compound  space group  case  functional  remark  result
the reaction PH2* → PH* + H* on Rh(111)  -  -  rev-vdW-DF2  the saddle is mainly another motion than the bond's breaking  P-H separation at the saddle point for the dissociating bond 1.47 Å; absolute value of the transition-state imaginary frequency, frozen slab 236 cm⁻¹; Q_ads^TS (Bader, net) 0.15 e; ZPVE correction to the forward barrier height -0.05 eV
gaseous VBr3  -  -  ωB97M-V//PBE0-D3(BJ)  the program warned about an electronic state  electronic ground-state spin multiplicity 3
TaN  P-6m2  WC-type crystal, [1-100] shear loading on (0001), cell otherwise free to relax  RPBE  -  Cauchy shear stress at 1.4% shear strain 3.12 GPa; Cauchy shear stress at 3.5% shear strain 7.74 GPa; Cauchy shear stress at 7% shear strain 15.0 GPa; Cauchy shear stress at 10.5% shear strain 21.2 GPa; Cauchy shear stress at 12.2% shear strain 23.3 GPa; Cauchy shear stress at 14% shear strain 24.6 GPa
the gas-phase dissociative ionization e⁻ + BCl3(OH2) → BCl2(OH2) + Cl⁺ + 2 e⁻  -  -  r²SCAN-D4//ωB97X-D3(BJ)  not checked against measurements  Eth (thermochemical, 0 K) 17.82 eV
unsupported 6-cation-layer ZrO2 (101) slab cleaved from the tetragonal P42/nmc phase  -  indexed on a 3.6 × 3.6 × 5.2 Å cell, bare, doped with 1 Si for Zr per 45 Å² cell, dopants in the middle layers  one-shot HSE06 on r²SCAN+rVV10 orbitals and geometries  not checked against measurements; the k-mesh can miss a band edge  ionisation energy on the higher-vacuum-level side 7.95 eV; IE (lower-E_vac face) 7.86 eV; electron affinity (EA) at the higher-vacuum-level face 2.42 eV; EEA on the low-vacuum-level side of the slab 2.33 eV; computed bandgap (counting any surface states) 5.53 eV
an O vacancy with 2 N in place of 2 O beside it near the interface of amorphous SiO2 on amorphous InGaZnO4 (model 2)  -  6.6 Å into the amorphous InGaZnO4 from interface 1  HISS  one site in one model; one charge is only metastable; the defect moves or rebonds away from this site; an unsure charge correction; the same calculation in HSE06 missed its lab check  Fermi level above the amorphous InGaZnO4 VBM at which charge states +2 and +1 have equal formation energy 5.04 eV
initially bare Si(100), with buckled dimers (p(2×2)), then modified (added HF: 0.8 per nm²)  -  recoil ejection of H from the surface, kick along the outward normal to the H atom, which has 1 H-Si bond to the surface and lies 0.07 Å below the highest atom, 1.18 nm² cell at 0 K, one trajectory after a recoil of 3.666 eV  r²SCAN molecular dynamics  -  magnetisation integrated within the H's atomic spheres at t = 2.15 fs 0.00 μ_B; magnetisation integrated within the H's atomic spheres at t = 4.98 fs 0.00 μ_B; magnetisation integrated within the H's atomic spheres at t = 9.26 fs 0.32 μ_B; magnetisation integrated within the H's atomic spheres at t = 15.41 fs 0.36 μ_B
a regular Si-Si bond near the interface of SiO2 on Si(001) (model 2)  -  1.9 Å into the Si from interface 1, total charge 0, reaction: Si-Si + H2O → Si-OH + H-Si  HISS  one path at one site in one model; not checked against measurements  ΔE‡ (forward) 1.98 eV; reverse reaction barrier 2.53 eV; energy change of the reaction (products minus reactants) -0.56 eV
GaF3(01-12) with one added GaF3 unit  -  reaction Ga* + 3 F* + Hacac(g) → GaF2(acac)(g) + HF(g) at the added Ga atom (originally bonded to 6 F), 2.01 nm² cell  rev-vdW-DF2//r²SCAN+rVV10  r2SCAN+rVV10 missed its lab check on which materials etch  overall reaction energy per atom removed 1.25 eV
hydrogenated amorphous silicon carbon nitride (SiCN:H) with 39 at.% H (model composition Si36N22C28H54)  -  reaction Si-C + NH3 → Si-NH2 + H-C of one molecule with one Si-C bond, one bond chosen as representative, 1.9 Å long, coordination 1 N + 3 C at the attacked Si and 1 H + 3 Si at the leaving C, angles to the bond at that C 104°, 110°, 121°  r²SCAN+rVV10  not checked against measurements; the glass is a bond-switching model  relative energy ΔE of the reactant complex (free gas + empty glass = 0) 0.12 eV
Ruddlesden–Popper (RP) compound Sr2TiO4  -  (001) film clamped to the lattice of SrVO3, space group I4/mmm, the ideal Ruddlesden-Popper cell's axes a ≤ b  DFT (LDA)  not checked against measurements  a-axis lattice constant 3.776 Å; b 3.776 Å; c-axis length 12.503 Å; formula unit volume Vfu 89.15 Å^3; average bond angle at anions shared by neighboring octahedra 180.0 °
bare Ru(0001) surface  -  reaction [C4H7O]* + Ru(PhEt)(Et-chd) → [C4H7O]Ru(PhEt)* + Et-chd (Ru(PhEt)(Et-chd) = (1-ethyl-1,4-cyclohexadiene)(ethylbenzene)ruthenium) at a full inhibitor layer of butanal (bound by butanal → C4H7O* + ½ H2; 3.8 per nm²), A = 1.57 nm², P = 10 Pa  transition-state theory on optB88-vdW//r²SCAN+rVV10  not checked against measurements; from a constrained structure, not a true saddle; with estimated vibrations  Arrhenius activation energy of the surface reaction starting from the adsorbed state at 250 °C 2.14 eV; log10 of the surface reaction rate constant relative to the adsorbed state, k in s⁻¹, T = 250 °C -5.6; log10 of the reactive sticking coefficient at 250 °C -15.3
gas-phase dissociative ionization e⁻ + SiMe3(OCH2CF3) → SiMe2(OCH2CF3) + CH3⁺ + 2 e⁻  -  -  B2GP-PLYP-D3(BJ)//ωB97X-D3(BJ)  not checked against measurements  Eth (thermochemical, 0 K) 13.68 eV
gas-phase dissociative ionization e⁻ + imidazole → C3H3N2 (SMILES C1=CN=C[N]1) + H⁺ + 2 e⁻  -  -  r²SCAN-D4//ωB97X-D3(BJ)  -  Eth (thermochemical, 0 K) 17.57 eV
amorphous HfO2 film surface with an areal OH density of 6.7/nm²  -  tetrakis(dimethylamido)hafnium adsorbed on a full inhibitor layer of benzenethiol (bound by PhSH + OH* → C6H5S* + H2O; 4.2 per nm²), 1.19 nm² surface unit cell  transition-state theory on r²SCAN+rVV10  not checked against measurements; one patch of a glass that a learned potential made; with estimated vibrations  Arrhenius activation energy of molecular desorption at 250 °C 0.63 eV; log10 of the pre-exponential for desorption of the adsorbed molecule without reaction, in s⁻¹, at 250 °C 19.1; log10 of the molecular desorption rate constant in s⁻¹ at 150 °C 11.5; log10 of the molecular desorption rate constant in s⁻¹ at 250 °C 13.0
aqueous half-reaction [WO(OH)2(H2O)3]⁺ + e⁻ ⇌ [W(OH)4(H2O)2]  -  -  LC-ωPBE-D3(BJ)/SMD//B3LYP-D4 with no outer waters and a literature proton hydration energy  the same calculation in ωB97M-V/SMD missed its lab check; the method's mean absolute error on like measurements is 0.44 V  standard-state reduction potential referenced to SHE -0.82 V
electron-induced loss of a singly charged fluorine cation from gas-phase MoH2F2 leaving neutral MoH2F and 2 free electrons  -  -  PBE0-D3(BJ)//ωB97X-D3(BJ)  not checked against measurements; a ground state's spin is unsure  Eth (thermochemical, 0 K) 22.68 eV
the reaction CH3N(CH3)CH2CHN(CH3)CH3* → CH3N(CH3)CH2CN(CH3)CH3* + H* on Co(0001)  -  -  rev-vdW-DF2  not checked against measurements  reaction energy at infinite separation of the adsorbed species -0.19 eV
reaction RuO2* → RuO* + O* on Al-terminated RuAl(100) precovered with 20.5 O per nm²  -  1.07 nm² surface supercell  optB88-vdW//rev-vdW-DF2  the same calculation in rev-vdW-DF2 missed its lab check on clean surfaces' barriers; the layer has a lower arrangement that the search missed; the surface itself rearranges; the layer rearranges into a higher form than its reference, and a lower one may exist; may include a further rebuilding of the surface; no saddle, and the path may rise further  energy of the highest point on the proposed path relative to the gas-phase reactant 0.21 eV
the gas-phase ion-pair formation e⁻ + GaH2Me → GaHMe⁺ + H⁻ + e⁻  -  -  B2GP-PLYP-D3(BJ)//ωB97X-D3(BJ)  not checked against measurements  Eth (thermochemical, 0 K) 9.22 eV
N at an asymmetric GB (Σ75, misorientation angle 52.2°, planes (3 -4 0)/(2 -11 10)) in Mo (bcc)  -  minimum-energy arrangement found, solute density 2.69 atoms nm⁻²  LAK + Landauer transport  the same calculation in r2SCAN missed its lab check on pure metals' clean boundaries  segregation-induced change in GB specific resistance 0.121 fΩ m²; specific resistance (resistance × area) 1.12 fΩ m²; ⟨R⟩ for electrons impinging from the (3 -4 0) grain 56.4 %; ⟨R⟩ for electrons impinging from the (2 -11 10) grain 55.7 %; ballistic Landauer conductance per unit area 0.4999 ×10¹⁵ S/m²
amorphous InGaZnO4 (cooled at 3 K/ps)  -  In atom (bonded to 6 O; to 5 O without the defect; 3.60 Å from the defect) at interstitial H (charge -1; as a hydroxyl; nearest metals Zn at 2.5 Å, Zn at 2.6 Å, Ga at 2.7 Å, Zn at 2.8 Å and Ga at 3.2 Å)  HSE06 on r²SCAN geometries  such values missed their lab check, which had only other elements; a learned potential made the glass; metals trap two of the electrons, and in HSE06 such forms are almost never as stable as charge +1; includes a lasting rearrangement of the glass  ¹¹⁵In quadrupole coupling C_Q (eQV_zz/h) -155 MHz
surface reaction IrCl_ad → Ir_ad + Cl_ad on Si/Ir(111) (Si precoverage 16.5 atoms nm⁻²)  -  1.03 nm² surface supercell  r²SCAN+rVV10//rev-vdW-DF2  the same calculation in rev-vdW-DF2 missed its lab check on clean surfaces' barriers; the surface itself rearranges; the layer has a lower arrangement that the search missed; the saddle has no imaginary mode on a rigid slab; counts from the reactant's rearranged layer; the top may be too high, as its layer is in a higher form than the reactant's; the layer is metastable  activation energy of the reverse reaction from the separately adsorbed products 1.10 eV
aqueous cleavage of the Al-O bond of [Al(H2O)5-OH2]³⁺ by water  -  pure water, 3 explicit water molecules added, exchange of coordinated water with solvent  ωB97M-V/SMD//B3LYP-D4  this method missed its lab check; the change with temperature is unreliable; continuum solvation is poor at so high a charge; ωB97M-V's barriers on metals are below measured ones  activation free energy at 80 °C (largest rise from the reactants or any earlier minimum) 58.6 kJ/mol; log10 of the reaction rate per bond in 1/s from the Eyring equation for pure water at 80 °C 4.2; activation free energy at 160 °C (largest rise from the reactants or any earlier minimum) 58.5 kJ/mol; log10 of the reaction rate per bond in 1/s from the Eyring equation for pure water at 160 °C 5.9